Simulation summary

Ca2TeF2 [P-3m1], -1.5% biaxial strain parallel to (11-20) / r2SCAN+SOC / strain energy E_s: 3.125 meV atom⁻¹ / average in-plane stress (σ_xx + σ_yy)/2 (tensile > 0): -1.623 GPa
Pd5Al [Pmmn] / HSE / V/N: 14.6 Å³/atom